Calculated properties

At the r2SCAN+rVV10 level, Ca5Si2Te2 [Cmce] shows a hole mass (along c) of 2.3 m_e, a hole mass (along b) of 2.7 m_e and a hole mass (along a) of 11 m_e.